DFT results

r2SCAN+rVV10 run on pristine (100) surface of TiN, reaction Mo(cht)(CO)3 → Mo(cht)(CO)2* + CO* (and then CO leaves to the gas; Mo(cht)(CO)3 = tricarbonyl(cycloheptatriene)molybdenum) at a full inhibitor layer of ethanol (bound by EtOH → C2H5O* + ½ H2; 6.7 per nm²), A = 1.78 nm² per cell (remark: not checked against measurements; a higher saddle may lie on the way; from a constrained structure, not a true saddle; its electronic state is in doubt) finished: activation barrier from the adsorbed state = 2.31 eV
rev-vdW-DF2//r2SCAN+rVV10 run on OH-terminated monoclinic HfO2(-111) (2.3 terminal and 2.3 bridging OH nm⁻²), reaction O-H* + Ru(tmm)(CO)3 → O-Ru(CO)3(tmm·H)* (Ru(tmm)(CO)3 = tricarbonyl(trimethylenemethane)ruthenium), A = 1.31 nm² per cell (remark: r2SCAN+rVV10 missed its lab check on barriers; a lower path may exist; the adsorbed and transition states count from slightly different forms of the surface; the reference surface relaxed to a lower form; the surface rearranged as it relaxed) finished: activation barrier from the adsorbed state = 1.26 eV